DFT results

formula	space group	functional	result
ScZrTe3	Imm2, no. 44	r²SCAN	spin polarization of the current (negative for minority spin) 0.00 %; minimum plasma energy ħω_p over all directions 2.08 eV; largest plasma energy ħω_p along any direction 3.69 eV; resistivity × mean free path (ρλ) 25.5 10⁻¹⁶ Ω m²; best-axis ρλ product 17.7 10⁻¹⁶ Ω m²; product of bulk resistivity and mean free path along the least favourable axis 49.4 10⁻¹⁶ Ω m²
Ba2MgTaO6	Fm-3m, no. 225	r²SCAN	spin polarization of the current (negative for minority spin) -100 %; minimum plasma energy ħω_p over all directions 1.81 eV; largest plasma energy ħω_p along any direction 1.81 eV; resistivity × mean free path (ρλ) 29.5 10⁻¹⁶ Ω m²; best-axis ρλ product 29.5 10⁻¹⁶ Ω m²; product of bulk resistivity and mean free path along the least favourable axis 29.5 10⁻¹⁶ Ω m²
AuZn2	I4/mmm	r²SCAN	spin polarization of the current (negative for minority spin) 0.00 %; minimum plasma energy ħω_p over all directions 8.54 eV; largest plasma energy ħω_p along any direction 8.76 eV; resistivity × mean free path (ρλ) 9.1 10⁻¹⁶ Ω m²; best-axis ρλ product 9.0 10⁻¹⁶ Ω m²; product of bulk resistivity and mean free path along the least favourable axis 9.3 10⁻¹⁶ Ω m²
Pd5InAs	P4/mmm	r²SCAN	spin polarization of the current (negative for minority spin) 0.00 %